Simulation summary

We ran r2SCAN meta-GGA on the (001) facet of CuAu-type CuInS$_{2}$ (terminated by a half-occupied layer of Cu, with S beneath) and found that its vertical relaxation of surface copper (negative towards the centre of the slab) is -1.06 Å.
When the (001) facet of BaO$_{7}$Si$_{2}$Zn$_{2}$ (space group Cmcm, no. 63) (terminated by a half-occupied layer of Zn, with 2 O beneath) is calculated with r2SCAN meta-GGA, the vertical relaxation of surface zinc (negative towards the centre of the slab) is -0.35 Å.
We ran r2SCAN meta-GGA on the (103) facet of Au$_{2}$CaGe$_{2}$ (space group I4/mmm, no. 139) (Au-terminated, with Ge beneath) and found that its vertical relaxation of surface gold (negative towards the centre of the slab) is -0.45 Å.
When the (130) facet of GeNZr$_{3}$ (space group Cmcm, no. 63) (Ge-terminated, with Zr beneath) is calculated with r2SCAN meta-GGA, the vertical relaxation of surface germanium (negative towards the centre of the slab) is 0.12 Å.
When the (10$\bar{1}$0) facet of SnYZn (space group P6$_{3}$/mmc, no. 194) (terminated by 0.5 Y (out of 2 Y), with Zn (out of ZnSn), Sn (out of ZnSn), 1.5 Y (out of 2 Y) and ZnSn beneath) is calculated with r2SCAN meta-GGA, the vertical relaxation of surface yttrium (negative towards the centre of the slab) is -0.30 Å.
When the (103) facet of GdP$_{2}$Ru$_{2}$ (space group I4/mmm, no. 139) (Ru-terminated, with P beneath) is calculated with r2SCAN meta-GGA, the vertical relaxation of surface ruthenium (negative towards the centre of the slab) is -0.22 Å.
We ran r2SCAN+rVV10 on the (010) facet of wurtz-stannite AgCd$_{2}$GaSe$_{4}$ (space group Pmn2$_{1}$, no. 31) (Cd$_{2}$Se$_{2}$-terminated, with GaSe beneath) and found that its vertical relaxation of surface selenium (negative towards the centre of the slab) is 0.19 Å and its vertical relaxation of surface cadmium (negative towards the centre of the slab) is -0.77 Å.
We ran r2SCAN meta-GGA on the (010) surface of Sc3Si5 (space group Fdd2) (ending in half a plane of ScSi over Si) and found that its vertical relaxation of surface scandium (negative towards the centre of the slab) is -0.23 Å and its vertical relaxation of surface silicon (negative towards the centre of the slab) is 0.08 Å.
When the (10$\bar{1}$) facet of Al$_{11}$Cr$_{4}$ (space group P$\bar{1}$, no. 2) (Al-terminated, with Al and CrAl$_{3}$ beneath) is calculated with r2SCAN meta-GGA, the vertical relaxation of surface aluminum (negative towards the centre of the slab) is -0.12 Å.
When the (10$\bar{1}$0) facet of CSi$_{6}$V$_{10}$ (space group P$\bar{3}$1m, no. 162) (terminated by 2 Si, with 2 V beneath) is calculated with r2SCAN meta-GGA, the vertical relaxation of surface silicon (negative towards the centre of the slab) is 0.01 Å.
When the (110) facet of Ga$_{2}$Se$_{4}$Te (space group I4/m, no. 87) (terminated by a half-occupied layer of Te, with Se beneath) is calculated with r2SCAN+rVV10, the vertical relaxation of surface tellurium (negative towards the centre of the slab) is -0.39 Å.
We ran r2SCAN+U on the (10$\bar{1}$) facet of B$_{5}$NdNiO$_{10}$ (space group P2$_{1}$/c, no. 14) (O-terminated, with B (out of BO), a half-occupied layer of O, O (out of BO) and O beneath) and found that its vertical relaxation of surface oxygen (negative towards the centre of the slab) is -0.06 Å.
We ran r2SCAN meta-GGA on the (10-11) surface of SrCu2Ga (space group R-3m) (ending in half a plane of Ga over Cu) and found that its vertical relaxation of surface gallium (negative towards the centre of the slab) is -0.23 Å.
We ran r2SCAN+rVV10 on the (100) facet of F$_{3}$GaH$_{3}$N (space group Aem2, no. 39) (terminated by a half-occupied layer of F, with H beneath) and found that its vertical relaxation of surface fluorine (negative towards the centre of the slab) is -0.16 Å.
We ran r2SCAN meta-GGA on the (100) surface of Sr2MgReO6 (space group I4/m) (ending in O over O) and found that its vertical relaxation of surface oxygen (negative towards the centre of the slab) is -0.20 Å.
We ran r2SCAN meta-GGA on the (110) facet of Al$_{3}$LaO$_{6}$ (space group C2/c, no. 15) (O-terminated, with LaAlO$_{2}$ beneath) and found that its vertical relaxation of surface oxygen (negative towards the centre of the slab) is -0.15 Å.
We ran r2SCAN meta-GGA on the (010) surface of Sc3Se2S (space group Immm) (ending in Sc3Se2S over Sc3Se2S) and found that its vertical relaxation of surface sulfur (negative towards the centre of the slab) is 0.13 Å and its vertical relaxation of surface selenium (negative towards the centre of the slab) is 0.27 Å.
When the (001) surface of CuPt2S4 (space group P2/m) (ending in half a plane of Pt over Cu) is calculated with r2SCAN meta-GGA, the vertical relaxation of surface platinum (negative towards the centre of the slab) is -0.13 Å.
When the (201) facet of C$_{4}$TaTi$_{3}$ (space group Cmmm, no. 65) (C4TaTi3-terminated, with C4TaTi3 beneath) is calculated with r2SCAN meta-GGA, the vertical relaxation of surface carbon (negative towards the centre of the slab) is 0.02 Å, the vertical relaxation of surface titanium (negative towards the centre of the slab) is -0.11 Å and the vertical relaxation of surface tantalum (negative towards the centre of the slab) is -0.11 Å.
We ran r2SCAN meta-GGA on the (10$\bar{1}$0) facet of Ir$_{2}$Mg$_{3}$PtY$_{3}$ (space group P$\bar{6}$2m, no. 189) (Y-terminated, with Ir beneath) and found that its vertical relaxation of surface yttrium (negative towards the centre of the slab) is -0.11 Å.
When the (101) surface of Ti2Cu3 (space group I4/mmm) (ending in half a plane of Cu over Cu and Ti) is calculated with r2SCAN meta-GGA, the vertical relaxation of surface copper (negative towards the centre of the slab) is -0.03 Å.
We ran r2SCAN meta-GGA on the (101) facet of AuTi (space group P4/mmm, no. 123) (AuTi-terminated, with AuTi beneath) and found that its vertical relaxation of surface gold (negative towards the centre of the slab) is -0.02 Å and its vertical relaxation of surface titanium (negative towards the centre of the slab) is -0.10 Å.
When the (1110) facet of CdMg$_{2}$Te$_{5}$Zn$_{2}$ (space group I$\bar{4}$m2, no. 119) (CdMg2Te5Zn2-terminated, with CdMg2Te5Zn2 beneath) is calculated with r2SCAN+rVV10, the vertical relaxation of surface tellurium (negative towards the centre of the slab) is 0.19 Å, the vertical relaxation of surface magnesium (negative towards the centre of the slab) is -0.48 Å, the vertical relaxation of surface zinc (negative towards the centre of the slab) is -0.60 Å and the vertical relaxation of surface cadmium (negative towards the centre of the slab) is -0.54 Å.
When the (112) facet of Ba$_{2}$MnPd$_{3}$Sb$_{4}$ (space group P$\bar{4}$m2, no. 115) (PdSb-terminated, with Ba$_{2}$MnPdSb$_{2}$ beneath) is calculated with r2SCAN+rVV10, the vertical relaxation of surface antimony (negative towards the centre of the slab) is -0.14 Å and the vertical relaxation of surface palladium (negative towards the centre of the slab) is -0.39 Å.